Calculated properties

Crystal; Space group; System; Method; Result
ScMnGe; P4/nmm; -; PBEsol+DMFT; "max. long-lived d moment (PM state) 3.241 μB; largest equal-time local magnetic moment of any d shell 3.469 μB"
Mn2MgO4; Fd-3m, no. 227; in the MgNi2O4 lattice; PBEsol+DMFT; "max. long-lived d moment (PM state) 3.849 μB; largest equal-time local magnetic moment of any d shell 3.929 μB"
Heusler Co2MnGe; -; +1.5% (001) biaxial strain; PBEsol+DMFT; "max. long-lived d moment (PM state) 3.378 μB; largest equal-time local magnetic moment of any d shell 3.563 μB"
Ti3VS3Se5; P3m1; -; PBEsol+DMFT; "max. long-lived d moment (PM state) 0.640 μB; largest equal-time local magnetic moment of any d shell 1.864 μB; quasiparticle mass enhancement 1.571"
Ni2Cu4Pt; P-1, no. 2; -; PBEsol+DMFT; "max. long-lived d moment (PM state) 0.246 μB; largest equal-time local magnetic moment of any d shell 1.004 μB; quasiparticle mass enhancement 1.717"
NbS2; R-3m, no. 166; +1.2% (0001) biaxial strain; PBEsol+DMFT; "max. long-lived d moment (PM state) 0.180 μB; largest equal-time local magnetic moment of any d shell 1.675 μB; quasiparticle mass enhancement 1.130"
orthorhombic MnCoSi; Pnma; +3% biaxial strain in the (001) plane; PBEsol+DMFT; "max. long-lived d moment (PM state) 2.853 μB; largest equal-time local magnetic moment of any d shell 3.174 μB"
MnRb2Br4; Fmmm, no. 69; uniaxial strain ε = +2% along [001]; PBEsol+DMFT; "max. long-lived d moment (PM state) 4.854 μB; largest equal-time local magnetic moment of any d shell 4.868 μB"